{"formula": "free-standing (110) slab of polar orthorhombic (Pca21) ZrO2 with 8 cation layers", "case": "polar axis c, with 3 × (O replaced by NH) on each face per 37 Å² cell", "xc": "r2SCAN+rVV10", "remark": "not checked against measurements; sensitive to the arrangement of H; the k-mesh can miss a band edge", "ionisation potential referenced to the higher of the two faces' vacuum levels [eV]": 5.33, "depth of the valence band maximum below the lower of the two surface vacuum levels [eV]": 4.88, "electron affinity referenced to the higher of the slab's two vacuum levels [eV]": 1.72, "electron affinity (EA) on the lower-vacuum-level side [eV]": 1.26, "calculated energy gap (counting any surface states) [eV]": 3.61}
{"formula": "a free-standing (111) film of 2 cation layers cut from polar orthorhombic (Pca21) HfO2", "case": "polar axis c, bare", "xc": "r2SCAN+rVV10", "remark": "not checked against measurements; the k-mesh can miss a band edge", "ionization potential of the positively poled surface [eV]": 6.46, "ionization potential of the negatively polarized surface [eV]": 7.28, "EA (positive polar face) [eV]": 2.16, "depth of the conduction band minimum below the vacuum level of the negative polar face [eV]": 2.99, "calculated energy gap (counting any surface states) [eV]": 4.30}
{"formula": "free-standing (001) slab of monoclinic (P21/c) Hf0.5Zr0.5O2 with 3 cation layers", "case": "Hf and Zr in alternate planes, bare", "xc": "r2SCAN+rVV10", "remark": "not checked against measurements; it may have no barrier to the lower form; only metastable; the k-mesh can miss a band edge", "ionisation potential referenced to the higher of the two faces' vacuum levels [eV]": 7.38, "depth of the valence band maximum below the lower of the two surface vacuum levels [eV]": 7.09, "electron affinity referenced to the higher of the slab's two vacuum levels [eV]": 3.37, "electron affinity (EA) on the lower-vacuum-level side [eV]": 3.09, "calculated energy gap (counting any surface states) [eV]": 4.00}